DFT results

DFT-r2SCAN predicts that arsenolite (arsenic(III) oxide) (space group Fd-3m) has a net moment of 0.0 μB per atom.
DFT-r2SCAN gives SrCoO₂ (space group Cmcm) a net moment of 0.0 μB per atom.